Q: What does HISS give for ZrIn2Al (100) [I4/mmm] (t_film = 8.2 Å)?
A: The electron work function is 4.23 eV.

Q: What does hybrid DFT (HSE06) give for a (101) film of CoAu5 (about 11 Å thick ({331} on the underlying cubic axes), with Ag for the outermost Au)?
A: The electron work function is 4.24 eV.

Q: What does hybrid DFT (HSE06) give for InSn2Se4 (110) [I-42d] (t_film = 10.4 Å)?
A: The electron work function is 5.02 eV.

Q: What does vdW-DF3-opt1 give for BaMo3Se3 (0001) [P63/m] (t_film = 11.2 Å)?
A: The electron work function is 3.42 eV.

Task: estimate the DFT (r2SCAN) result for Sr2FeAuO6 (11-20) [R-3] (t_film = 11.2 Å) (remark: not the ground state; doubtful).
Answer: electron work function 6.06 eV

Q: What does N12 give for V8Mo (101) [I4/mmm] (t_film = 11.3 Å)?
A: The electron work function is 3.54 eV.

Q: What does DFT-PBEsol give for HfTiInN (11-20) [P-3m1] (t_film = 7.9 Å)?
A: The electron work function is 3.52 eV.

Q: What does DFT (r2SCAN) give for the (010) surface of AgCu5 [Cmmm] (10.9 Å film)?
A: The electron work function is 4.57 eV.